According to DFT (PBEsol), Ti2LaKO6 [Pmm2] (constrained to the KLaHf2O6 lattice) has a conduction-band effective mass of 1.26 mₑ.

At the PBE+D3(BJ) level, HgZnCl4 [P-4m2] shows a conduction-band effective mass of 0.49 mₑ.

According to DFT (PBEsol), Al2Ga2PAs3 [Cm] (uniaxial strain ε = +2% along [100]) has a conduction-band effective mass of 0.08 mₑ.

According to DFT (PBEsol), InCsCl4 [P4_2/nmc] has a conduction-band effective mass of 0.60 mₑ.

At the GLLB-SC level, NaCO2 [P21/c] (remark: doubtful: the differences between the cells may be largely numerical noise or rounding) shows a conduction-band effective mass of 4.44 mₑ.

At the r2SCAN meta-GGA level, Pb2STe [Pmm2] (ε_biax = +3% in the (100) plane) shows a conduction-band effective mass of 0.15 mₑ.

At the PBEsol+U level, SnGeTi2O8 [P3] (under 6 GPa pressure) shows a conduction-band effective mass of 1.20 mₑ.

According to TPSS, AlLuLa2O6 [C2/m] (uniaxial strain ε = +0.8% along [001]) has a conduction-band effective mass of 1.02 mₑ.

At the r2SCAN meta-GGA level, Al4InSb5 [R3m] (under 2 GPa pressure) (remark: doubtful: two programs disagree under PBEsol) shows a conduction-band effective mass of 0.31 mₑ.

According to r2SCAN meta-GGA, half-Heusler SnPtHf (constrained to the TiPtSn lattice) has a conduction-band effective mass of 0.74 mₑ.

According to PBE+D3(BJ), HfCl4 [P2/c] (-1% uniaxial strain along [001]) (remark: doubtful) has a conduction-band effective mass of 2.59 mₑ.

According to r2SCAN meta-GGA, Si3Ge3N8 [C2] has a conduction-band effective mass of 0.37 mₑ.

At the DFT (PBE) level, Ga5P2As3 [I-4m2] (ε_biax = -0.8% in the (001) plane) shows a conduction-band effective mass of 0.04 mₑ.

According to DFT (PBEsol), In4CdZnSe8 [C2] (uniaxial strain ε = -1% along [001]) has a conduction-band effective mass of 0.10 mₑ.

According to PBE+D3(BJ), Zn3MgS3Te [P3m1] has a conduction-band effective mass of 0.17 mₑ.

At the BLYP level, PbCa2O4 [Pbam] shows a conduction-band effective mass of 0.39 mₑ.

At the revPBE level, AlBiO3 [R3m] shows a conduction-band effective mass of 0.31 mₑ.

At the DFT (PBEsol) level, GeSi5N8 [I-4] (ε_biax = +3% in the (100) plane) shows a conduction-band effective mass of 0.68 mₑ.

At the DFT (PBE) level, GaCuI4 [I-4] (+2.25% biaxial strain in (001), no Poisson relaxation) shows a conduction-band effective mass of 0.81 mₑ.

At the r2SCAN meta-GGA level, ZnHgCdTe3 [Imm2] (ε_biax = +3% in the (001) plane) shows a conduction-band effective mass of 0.05 mₑ.

According to DFT (PBEsol), Ti2SiGeO8 [Immm] has a conduction-band effective mass of 0.66 mₑ.

At the DFT (PBE) level, Ga2Ge2O7 [Fd-3m] shows a conduction-band effective mass of 0.17 mₑ.

At the DFT-LDA level, K2SbNbO6 [Pmm2] (-3% biaxial strain in (100), no Poisson relaxation) shows a conduction-band effective mass of 0.25 mₑ.

According to r2SCAN meta-GGA, HfZr2O6 [P-3m1] (under 7.5 GPa pressure) has a conduction-band effective mass of 0.92 mₑ.